DFT results

compound & symmetry & system & method & remark & result & measured \\
\hline
ZrSnS4 & P2/m & - & PBE+D3(BJ) & - & average interlayer spacing 5.721 Å & - \\
Al$_{3}$PAs$_{2}$ & I-4m2 & - & GGA-PBE & - & stiffness matrix element C13 52.86 GPa; stiffness matrix element C33 110.1 GPa; stiffness matrix element C44 53.96 GPa; ν$_{H}$ 0.256; empirical-model Hv 6.367 GPa; longitudinal wave speed c$_{L}$ in a polycrystal 6.332 km s⁻¹ & - \\
MgZn$_{2}$S$_{3}$ & R3m & point defect Ga$_{\mathrm{Zn}}$ (site 1 of 2), 1 in 8 & PET-OMat-S+D3(BJ) (machine-learned potential) & - & substitution energy E$_{sub}$ 1.2 eV & - \\
Cd4ZnTe5 & Imm2 & - & bond-order (force field) & - & cell volume per atom 33 Å³ per atom & - \\
Mg$_{3}$Ru$_{2}$ (001) & P4$_{1}$32 & 3.5 Å film & GGA-PBE & - & WF 3.9 eV & - \\
rutile-type SiO$_{2}$ (001) & - & 4.0 Å film & GGA-PBEsol & - & ionization potential (IP) 6.9 eV & SiO2 (amorphous): ionisation energy 9.4 eV \\
PbBiFeTiO$_{6}$ & Imm2 & - & r²SCAN & - & maximum site-projected spin moment 4.022 μB & - \\
Al2AsSb & R3m & Cd substituting for Al (next to 3 As and 1 Sb), 1 in 14 & LDA & - & substitution energy E$_{sub}$ 0.8 eV & - \\
SnGeSiN$_{4}$ & Cc & point defect In$_{\mathrm{Sn}}$, 1 in 4 & r²SCANh & doubtful: the moment doesn't fit the electron count, so bands are partly filled on this k-mesh & calculated largest energy gap near the Fermi level 2.257 eV; calculated energy separation between the highest filled and lowest empty states 0.000 eV; total spin moment per cell 0.748 μB; maximum site-projected spin moment 0.169 μB & - \\
L21 Co$_{2}$FeAl & - & point defect Cr$_{\mathrm{Fe}}$, 1 in 8 & GGA-PBEsol & doubtful: the average over energy may be far from the value at the Fermi level itself, and can even change the other way & spin polarization P close to the Fermi level 16.27 % & - \\
AgCrTe2 & P-3m1 & (11-20) surface, 6.3 Å film & HSE06 & doubtful: this k-mesh is coarse for a metal & WF 5.1 eV & - \\
HfSiO4 & I41/amd & (110) surface, 4.7 Å film & MACE-MPA-0+D3(BJ) (machine-learned potential) & - & surface energy σ 1.6 J m⁻² & - \\